DFT results

Task: estimate the r2SCAN result for Nb12Ge3Sb in Fm-3.
Answer: D_calc 8.67 g/cm^3, E_hull (compound itself excluded from the hull) 40 meV atom⁻¹, cohesive energy of the solid 6.05 eV per atom and density of states at the Fermi energy 1.18 per eV per atom

Q: What does PBEsol give for hexagonal ZrTcGe in P-62m, no. 189?
A: The D_calc is 8.88 g/cm^3 and the density of states at the Fermi energy is 0.32 per eV per atom.

Task: estimate the HSE06 result for tetragonal LiTiPtGa in I-4m2, no. 119.
Answer: D_calc 9.24 g/cm^3 and E_hull (compound itself excluded from the hull) 292 meV atom⁻¹

Q: What does r²SCAN+rVV10 give for trigonal TmAgTe2 in P3m1, no. 156?
A: The D_calc is 7.23 g/cm^3 and the E_hull (compound itself excluded from the hull) is 37 meV atom⁻¹.
Experimentally, it has a density of 7.93 g/cm³ (trigonal, CuScS2 type, X-ray).

Q: What does r²SCAN+rVV10 give for trigonal CdGeTe2 in P3m1, no. 156?
A: The D_calc is 5.96 g/cm^3 and the cohesive energy of the solid is 2.83 eV per atom.

Q: What does r²SCAN+rVV10 give for cubic TaRhGe in F-43m, no. 216?
A: The D_calc is 11.42 g/cm^3, the E_hull (compound itself excluded from the hull) is -73 meV atom⁻¹ and the cohesive energy of the solid is 6.68 eV per atom.

Q: What does r²SCAN+rVV10 give for orthorhombic ScHf2Ti3CuTe2 in Amm2, no. 38?
A: The D_calc is 8.39 g/cm^3, the E_hull (compound itself excluded from the hull) is 60 meV atom⁻¹, the cohesive energy of the solid is 5.11 eV per atom and the density of states at the Fermi energy is 0.74 per eV per atom.

Task: estimate the r2SCAN result for hexagonal Ti6Si2P in P-62m, no. 189.
Answer: D_calc 4.52 g/cm^3, E_hull (compound itself excluded from the hull) -17 meV atom⁻¹, cohesive energy of the solid 5.43 eV per atom and density of states at the Fermi energy 0.34 per eV per atom

Q: What does r²SCAN+U give for orthorhombic NiMnO3 in Pnma, no. 62?
A: The D_calc is 5.88 g/cm^3 and the E_hull (compound itself excluded from the hull) is 166 meV atom⁻¹.

Task: estimate the r²SCAN+rVV10 result for rhombohedral SrAl2Ge2As2 in R-3m, no. 166.
Answer: D_calc 4.35 g/cm^3, E_hull (compound itself excluded from the hull) 19 meV atom⁻¹ and cohesive energy of the solid 4.00 eV per atom

Q: What does r²SCAN+rVV10 give for (NO)(PF6) in R3?
A: The D_calc is 2.78 g/cm^3 and the cohesive energy of the solid is 3.97 eV per atom.

Q: What does r2SCAN give for rhombohedral Li2ZrTiPt2Ga2 in R3m, no. 160?
A: The D_calc is 9.48 g/cm^3, the E_hull (compound itself excluded from the hull) is 10 meV atom⁻¹ and the cohesive energy of the solid is 4.71 eV per atom.

Task: estimate the r2SCAN result for 2H-silicon carbide in P6_3mc, no. 186.
Answer: D_calc 3.22 g/cm^3, E_hull (compound itself excluded from the hull) -295 meV atom⁻¹ and cohesive energy of the solid 6.44 eV per atom
Experimentally, it has a density of 3.2 g/cm³ (2H wurtzite, single crystal, X-ray density, X-ray diffraction). Experimentally, SiC (3C, F-43m) has a cohesive energy of 1239.9 kJ/mol (298 K, enthalpy of atomisation from thermochemical data).

Task: estimate the r2SCAN result for δ′-niobium nitride in P6_3/mmc, no. 194.
Answer: D_calc 8.33 g/cm^3, E_hull (compound itself excluded from the hull) 27 meV atom⁻¹, cohesive energy of the solid 6.92 eV per atom and density of states at the Fermi energy 0.17 per eV per atom
When NbN (NaCl type, Fm-3m) is measured, the cohesive energy is 7.49 eV per atom. When NbN (fcc, Fm-3m) is measured, the density is 8.47 g/cm³.

Task: estimate the r2SCAN result for orthorhombic La3Lu5Pd4 in Pmm2, no. 25.
Answer: D_calc 8.92 g/cm^3, E_hull (compound itself excluded from the hull) 52 meV atom⁻¹, cohesive energy of the solid 4.74 eV per atom and density of states at the Fermi energy 0.78 per eV per atom

Task: estimate the r²SCAN+rVV10 result for MgCd7Te16 in P-1.
Answer: D_calc 6.45 g/cm^3, E_hull (compound itself excluded from the hull) 37 meV atom⁻¹ and cohesive energy of the solid 2.47 eV per atom